Computed values

According to r2SCAN+rVV10, Ba₂AgBi [P4/mmm, tetragonal] has a nearest-neighbour bond length d(Ba–Ag) of 3.62 angstrom and a nearest-neighbour bond length d(Ba–Bi) of 3.62 angstrom. At the r2SCAN meta-GGA level, La2Ru2Ga2B [C2/m] shows a nearest-neighbour bond length d(Ru–B) of 1.94 angstrom, a nearest-neighbour bond length d(Ru–Ga) of 2.50 angstrom and a nearest-neighbour bond length d(La–B) of 2.90 angstrom. According to r2SCAN meta-GGA, MgTi₂Mo [P4/mmm, tetragonal] has a nearest-neighbour bond length d(Ti–Mo) of 2.69 angstrom and a nearest-neighbour bond length d(Mg–Ti) of 3.02 angstrom. At the r2SCAN+rVV10 level, Tl₂PdI₄ [P4/mmm, tetragonal] shows a nearest-neighbour bond length d(Pd–I) of 2.63 angstrom and a nearest-neighbour bond length d(Tl–I) of 3.57 angstrom.